lanthanum indate (LaInO3) (Imma); SevenNet-0+D3(BJ) (machine-learned potential); ΔEf: -2.61 eV per atom
Ag2ClBr (Amm2); r2SCAN (remark: doubtful: it includes the strain energy of another functional's geometry); ΔEf: -0.53 eV per atom